Simulation summary

formula & space group & system & theory & remark & result & experiment \\
\hline
Bi₂CdPb₂ & I4/mmm & - & DFT (PBEsol) & - & density of states within about 0.2 eV of the Fermi level 0.400 states/eV per atom & - \\
HgCdBeSe₃ & P3m1 & +0.5% biaxial strain in the (0001) plane & DFT (PBEsol) & - & calculated smallest direct gap 0.282 eV & - \\
TiTaIrNi5 & Pmm2 & - & SCAN & doubtful & density of states within about 0.2 eV of the Fermi level 0.297 states/eV per atom & - \\
AlInTeSe₂ & Cm & - & DFT-LDA & - & calculated band gap 0.20 eV & - \\
Bi₄As₂Se₃ & P-3m1 & - & HSE06+D3 & - & lattice constant a 4.156 Å; lattice constant c 16.75 Å; density 8.104 g/cm³; mean distance to the nearest neighbour 2.877 Å; shortest distance from Se to its first shell of neighbours 2.837 Å; longest distance from Se to its first shell of neighbours 3.074 Å & - \\
SnLu₃C & Pm-3m & - & hybrid DFT (HSE06) & - & volume 21.6 Å³/atom & - \\
C₄Cl₄S₃ & P-1 & - & GW (G₀W₀@PBE) & - & calculated band gap 4.50 eV & - \\
NbS₂ & R-3m & - & r2SCAN-L & doubtful: it includes the strain energy of another functional's geometry & energy of formation -1.16 eV/atom & NbS2 (phase not stated): formation enthalpy = -356 kJ/mol, or -1.23 eV/atom (298.15 K) \\
AuIr₂LiO₆ & R3 & - & DFT (PBEsol) & - & calculated band gap 0.00 eV & - \\
U₂RbKO₆ & Fm-3m & +3% uniaxial strain along [111] & DFT (PBEsol) & - & net moment 0.20 μB/atom & - \\
TaLu₂LaO₇ & Cmcm & - & DFT (PBEsol) & doubtful & mean electron mass 1.10 m_e & - \\
InBiO₃ & Pnma & - & SevenNet-l3i5 (machine-learned potential) & - & bulk modulus 129 GPa & - \\
Al₂LuYO₆ & P-3m1 & -1% uniaxial strain along [1-100] & HSE06+BSE & - & refractive index at 589 nm with excitons 1.979 & - \\
MoW₃Se₄Te₄ & Pm & - & r2SCAN+D3(BJ) & - & shortest distance from W to its first shell of neighbours 2.509 Å; longest distance from W to its first shell of neighbours 2.893 Å & - \\
Cd₇S₅SeTe & R3m & at 1.5 GPa & DFT (r2SCAN) & - & change in volume -1.907 % & - \\
HgO & P3221 & +1.5% biaxial strain in the (10-10) plane & DSH & - & calculated smallest direct gap 3.485 eV & - \\
Hg2SnSiAs4 & C2 & - & EV93 & - & calculated band gap 0.00 eV & - \\
Zn₂Ca₆N & Fm-3m & - & PET-OMat-S (machine-learned potential) & - & lowest optical phonon at the zone centre (negative if imaginary) -59.56 cm⁻¹ & - \\
VNiCa₃O₆ & R-3c & - & DFT (PBEsol) & doubtful & density of states within about 0.4 eV of the Fermi level 0.312 states/eV per atom; spin polarisation near the Fermi level -95.20 %; largest spin moment on one atom 1.221 μB & - \\
CuAuS & Cmcm & on the lattice of AgCuS & DFT (PBEsol) & - & density of states within about 0.2 eV of the Fermi level 0.071 states/eV per atom & - \\
MnCd₃S₃Se & Amm2 & -1% biaxial strain in the (001) plane & MACE-MPA-0 (machine-learned potential) & - & volume 25.9 Å³/atom & - \\
Al₃Pt₂Nb & P4/mmm & - & hybrid DFT (HSE06) & - & energy of formation -0.88 eV/atom & - \\
Y₂Na₂SbCl₅ & I4/mmm & at 1 GPa & rev-vdW-DF2 & doubtful: the gap is so narrow that the bands may be crossed or inverted & calculated smallest direct gap 0.069 eV & - \\
Hg₃Mg₂SSe₄ & R3m & - & MACE-MPA-0 (machine-learned potential) & without LO-TO splitting & top optical phonon 288 cm-1 & - \\
chalcopyrite InLiTe₂ & - & - & optB86b-vdW & - & calculated smallest direct gap 1.421 eV & band gap = 1.46 eV (chalcopyrite) \\
Co₃GeTe₄ & I-42m & spins ferromagnetic & optPBE-vdW & - & density of states within about 0.4 eV of the Fermi level 1.070 states/eV per atom; spin polarisation near the Fermi level -46.33 %; largest spin moment on one atom 1.556 μB & - \\
Pt₆PdTi & C2/m & - & EAM (force field) & - & shear modulus (Hill average) 55.99 GPa; Young's modulus (Hill average) 156.6 GPa; Poisson's ratio (Hill average) 0.398; longitudinal speed of sound in a polycrystal 4.270 km/s; transverse speed of sound in a polycrystal 1.758 km/s; elastic Debye temperature 239.2 K & - \\
Sc₄AsTeSeS & P2/m & - & DFT (r2SCAN) & - & energy of formation -1.75 eV/atom & - \\
CuZrF6 & P-3 & - & AM05 & - & net moment 0.12 μB/atom & - \\
Ru₃Te₄ & R-3m & - & OFR2 & doubtful: it includes the strain energy of another functional's geometry & energy of formation 0.04 eV/atom & - \\
RuCoAl & Cmcm & - & DFT (PBEsol) & - & lattice constant a 4.176 Å; lattice constant b 8.473 Å; lattice constant c 4.241 Å; density 8.277 g/cm³; mean distance to the nearest neighbour 2.450 Å & - \\
Pd₂Pt₂Ba₂P₃ & I-4m2 & on the lattice of Ca2Pt2Pd2P3 & hybrid DFT (HSE06) & - & density of states within about 0.2 eV of the Fermi level 0.282 states/eV per atom & - \\